Calculated properties

orthorhombic NbZr$_{2}$TiN$_{4}$ in Cmmm
functional: DFT-PBE
theoretical bandgap: 0.00 eV

beta-sodium tetrathioantimonate
functional: DFT-HSE06
theoretical bandgap: 3.13 eV

HfSiO4 in Fmmm
functional: revPBE
theoretical bandgap: 4.44 eV
observed: HfSiO4 (amorphous): band gap = 6.0 eV

monoclinic Hg$_{3}$S$_{2}$Se in Cm
functional: DFT-HSE06
theoretical bandgap: 0.17 eV

gallium mononitride, [0001]–[11$\bar{2}$0] shear strain: +3.6%
functional: HSE06@PBE
theoretical bandgap: 2.83 eV
observed: unstrained GaN (P63mc): band gap = 3.39 eV (300 K)

rhombohedral Pb$_{4}$P$_{2}$S$_{5}$Te$_{2}$ in R$\bar{3}$m
functional: DFT-HSE06
theoretical bandgap: 0.42 eV

h-BN in P63/mmc, at 3 GPa
functional: PBE0
theoretical bandgap: 5.18 eV
observed: BN (hexagonal, P63/mmc) at ambient pressure: band gap = 5.96 eV

gallium monoarsenide
functional: GW (G₀W₀@PBE)
theoretical bandgap: 0.62 eV
observed: band gap = 1.4 eV (zincblende)

BiSbSe$_{3}$, two-dimensional crystal
functional: DFT-PBE
theoretical bandgap: 0.64 eV

rhombohedral ordered K$_{0.5}$Li$_{0.5}$NbO$_{3}$ in R32, pressurized to 4 GPa
functional: DFT (LDA)
theoretical bandgap: 1.88 eV

trigonal Ga$_{5}$InAs$_{5}$Sb in P3m1, (0001) in-plane biaxial strain of +1.2%
functional: DFT-PBE
theoretical bandgap: 0.00 eV

vacancy-ordered double perovskite Cs2SnBr6 in Fm-3m
functional: DFT-r2SCAN
theoretical bandgap: 1.82 eV